* orthorhombic Y$_2$TaCo$_2$ (space group Immm), -1.5% biaxial strain in the (001) plane: SevenNet-0 (machine-learned potential) E$_{strained}$ − E$_{unstrained}$ 4.172 meV per atom, average in-plane stress (tensile positive) -2.354 GPa
* rhombohedral AgAl$_4$ (space group R$\bar{3}$m), -2.4% uniaxial strain along [1-100]: PET-OMat-S (machine-learned potential) volume 17 Å3/atom
* hexagonal La$_3$CuZrS$_7$ (space group P6$_3$): r2SCAN+SOC electron effective mass 0.77 mₑ
* trigonal Hf$_2$PdNi$_3$Al$_2$ (space group P3m1), -0.5% uniaxial strain along [11-20]: r²SCAN mean strain normal to the load axis 0.164 %
* rhombohedral NiMoF$_6$ (space group R$\bar{3}$), -1.2% uniaxial strain along [0001]: HSE computed lowest direct band-gap energy E$_{dir}$ 2.335 eV, largest atomic spin magnetic moment 1.803 μ_B, E$_{strained}$ − E$_{unstrained}$ 0.379 meV per atom, stress along the uniaxial loading direction (positive for tension) -0.720 GPa
* Heusler Ni$_2$MnSb (space group Fm$\bar{3}$m): GGA-PBEsol magnetic moment per atom 1.0 μ_B/atom [experiment: saturation moment per atom = 0.88 μB (L21, spontaneous magnetisation at 4.2 or 5 K)]
* tetragonal LiY$_2$Cu$_2$ (space group P4/mbm), at 2 GPa: PET-MAD-S 1.6 (machine-learned potential) volume 21 Å3/atom
* chalcopyrite MgSiP$_2$ (space group I$\bar{4}$2d), -4.5% uniaxial strain along [110], other dimensions held: QSGW computed lowest direct band-gap energy E$_{dir}$ 2.198 eV [experiment: unstrained MgSiP2 (chalcopyrite, I-42d): band gap = 2.03 eV (298 K, pseudodirect, E perpendicular to c, photoconductivity)]
* CaIrO3 (space group P6322), +0.5% biaxial strain in the (0001) plane: HSE near-Fermi-level density of states (DOS, window half-width ≈ 0.2 eV) 0.385 states/eV per atom, E$_{strained}$ − E$_{unstrained}$ 0.432 meV per atom, average in-plane stress (tensile positive) 0.999 GPa
* monoclinic NaBiTi$_2$O$_6$ (space group C2/m): GGA-PBEsol volume 15 Å3/atom
* tetragonal PuAsTe (space group P4/nmm): HSE computed energy gap 0.0 eV
* monoclinic Ba$_2$Ag$_2$HfS$_5$ (space group C2/m): r2SCAN+rVV10 computed energy gap 0.6 eV